Crystal  Case  Method  Average Ti–O(ligand) bond length [Å]  Mean Ti–O(hydroxido) bond length [Å]  Mean Ti–O(water) bond distance [Å]  Number of H-bonds donated to outer-shell waters  no. of H-bonds accepted from outer H₂O
aqueous [Ti(H3SiO4)(OH)3(H2O)2]  octahedral, singlet, ligand bound by 1 O, protonated at O ×3; ligand, in any protonation state: silicate  B3LYP-D4/C-PCM with 12 explicit outer waters  1.862  1.864  2.417  8  6